Task: estimate the scalar-relativistic CCSD(T) result for an isolated system of one neutral technetium atom and one neutral tantalum atom (head-on impact, CM-frame energies, lowest electronic state obtained) (remark: not checked against measurements; lacks spin-orbit coupling, which matters here; less sure, as one determinant describes the pair poorly).
Answer: distance of closest approach (at 3 eV) 1.575 Å, distance of closest approach (at 10 eV) 1.486 Å and distance of closest approach (at 30 eV) 1.345 Å

Task: estimate the r2SCAN+rVV10 result for the reaction Si-H* + GeH4 → Si-GeH3* + H2 on Si(100) (2×1) reconstructed surface with every dimer atom capped by one H (1.18 nm² supercell) (remark: not checked against measurements).
Answer: reaction energy (from the separated reactants to the separated products, with the product in its lowest form found) -0.30 eV

Task: estimate the PBE0-D3(BJ)//ωB97X-D3(BJ) result for the gas-phase dissociative ionization e⁻ + Ni(OH)(acac) → Ni(acac)⁺ + OH + 2 e⁻ (acac: acetylacetonato) (remark: not checked against measurements).
Answer: thermochemical threshold energy at 0 K 10.65 eV

Task: estimate the a collision-limit estimate on PBE0-D3(BJ) result for the gas-phase reaction GaCl3(NH2Me) → GaCl3 + MeNH2 (remark: not checked against measurements).
Answer: log10 of an upper bound on the high-pressure rate constant in s⁻¹ (200 °C) 1.9, log10 of an upper bound on the high-pressure rate constant in s⁻¹ (300 °C) 4.7 and log10 of an upper bound on the high-pressure rate constant in s⁻¹ (400 °C) 6.7

Task: estimate the transition-state theory on ωB97M-V//PBE0-D3(BJ) result for the gas-phase reaction Se(OEt)2 + NH3 → Se(NH2)(OEt) + EtOH (remark: not checked against measurements; the barrier from the reactants' complex may be much higher).
Answer: log10 of the rate per molecule in s⁻¹ under 100 Pa of the co-reactant (200 °C) -13.4, log10 of the rate per molecule in s⁻¹ under 100 Pa of the co-reactant (300 °C) -10.6 and log10 of the rate per molecule in s⁻¹ under 100 Pa of the co-reactant (400 °C) -8.7

Q: What does RPBE//rev-vdW-DF2 give for CH$_{3}$C(CH$_{2}$)CH$_{2}$ on the Al/Sc-terminated (111) surface of Al$_{3}$Sc (remark: the same calculation in rev-vdW-DF2 missed its lab check)?
A: The formation energy (against CH4(g) and H2(g)) is 4.20 eV.

Q: What does r2SCAN on r2SCAN+rVV10 geometries give for an isolated slab with 5 metal-atom layers built from bulk ferroelectric Pca21 Hf$_{0.5}$Zr$_{0.5}$O$_{2}$ in the (111) orientation (polar axis c, Hf and Zr in alternate planes, at -3% biaxial strain, with 1 × (OH⁻ added on the positive face and H⁺ added on the negative face) per 43 Å² cell) (remark: not checked against measurements)?
A: The surface energy (mean of both faces, relative to the equally strained crystal and free H2O at 0 K) is 0.81 J/m2, the energy relative to the bulk monoclinic (P21/c) phase without strain and free H2O at 0 K is 364.2 meV per cation and the energy of the equally strained crystal that it was cut from relative to the bulk monoclinic (P21/c) phase without strain is 148.9 meV per cation.

Task: estimate the r2SCAN meta-GGA result for the bcc Mo(110) / 4 atomic planes of fcc Ir(111) / bcc Mo(110) junction (listed from the bottom up, matched at 14:15:14 surface cells, strained by up to 1.5%, each crystal's close-packed rows turned from the last one's by 11° then 11°) (remark: an idealized interface).
Answer: interlayer spacing (between the Ir and the upper Mo) 2.28 Å and shortest Ir-Mo distance (between the Ir and the upper Mo) 2.48 Å

Task: estimate the RPBE//rev-vdW-DF2 result for the (001) surface of Al$_{3}$Ta (tantalum trialuminide) (#139) (outer planes as cut: Al2/AlTa/Al2/AlTa at depths of 0.0/2.1/4.3/6.4 Å, axes: 3.8 × 3.8 × 8.6 Å) (remark: not checked against measurements).
Answer: work function 4.17 eV
Experimentally, Al3Ta (phase not stated) has a work function of 3 eV (1500 K, approximate).

Task: estimate the transition-state theory on optB88-vdW//r2SCAN+rVV10 result for (cyclopentadienyl)tris(dimethylamido)hafnium adsorbed on a full inhibitor layer of 1,2,4-triazole (bound by triazole → C2H3N3*; 3.8 per nm²), less one molecule per cell, on clean (0001) facet of Ru (1.57 nm² supercell) (remark: not checked against measurements; with estimated vibrations).
Answer: Arrhenius activation energy of molecular desorption (250 °C) 1.19 eV, log10 of the rate constant of molecular desorption in s⁻¹ (150 °C) 5.0, log10 of the rate constant of molecular desorption in s⁻¹ (250 °C) 7.7 and log10 of the rate constant of molecular desorption in s⁻¹ (350 °C) 9.5

Task: estimate the RPBE on rescaled rev-vdW-DF2 geometries result for F migration toward the Si-terminated (111) face of NiSi$_{2}$ from below (θ_F = 2.0 nm⁻², IS: lowest subsurface minimum at depth ≤ 2.58 Å, FS: lowest on-surface minimum) (remark: not checked against measurements; a whole plane shifted sideways, so it may depend on the slab's size; a lower route may have been missed).
Answer: overall barrier (without zero-point energy) 0.73 eV

Task: estimate the r2SCAN with semicore states result for an O atom (bonded to 1 In and 2 Zn at 1.83 to 2.11 Å) in amorphous InGaZnO4 of low density (5.24 g/cm³) (defect-free, quenched sample 6) (remark: such values missed their lab check; a learned potential made the glass).
Answer: quadrupole coupling C_Q of ¹⁷O 5.10 MHz